Computed values

r2SCAN+rVV10 predicts that Sr5Sb3F in I4/mcm, tetragonal has an rms vibrational amplitude of strontium along a single axis at T = 298 K of 0.119 Å, an rms vibrational amplitude of antimony along a single axis at T = 298 K of 0.106 Å and an rms vibrational amplitude of fluorine along a single axis at T = 298 K of 0.110 Å.
r²SCAN predicts that AgAuS4 in P2/c has an rms vibrational amplitude of silver along a single axis at T = 298 K of 0.153 Å, an rms vibrational amplitude of gold along a single axis at T = 298 K of 0.100 Å and an rms vibrational amplitude of sulfur along a single axis at T = 298 K of 0.112 Å.